Formula & Symmetry & System & Functional & Lattice strain perpendicular to the (001) planes [%] \\
\hline
tetragonal MgHf2Ni9 & P4/mmm & +2.4% biaxial strain in the (001) plane & r²SCAN & -2.646 \\
GeSiO4 & P-421m & -0.8% biaxial strain in the (001) plane & r²SCAN & 0.458 \\
tetragonal FeSi5 & I4/mcm & -1% biaxial strain in the (001) plane & r²SCAN & 0.390 \\
tetragonal Co2Pt2PdNi & P4mm & +1.5% biaxial strain in the (001) plane & PBEsol & -1.733 \\
BaLaMn2S5 & P4/mmm & -1.5% biaxial strain in the (001) plane & PBEsol & 1.062 \\
tetragonal NbO2 & I4_1/amd & +1.5% biaxial strain in the (001) plane & r²SCAN & -0.496 \\
tetragonal Sr2Pd4As3 & I-4m2 & -1% biaxial strain in the (001) plane & r²SCAN & 1.013 \\
tetragonal RhNi4 & I4/mmm & -2% biaxial strain in the (001) plane & PBEsol & 2.466 \\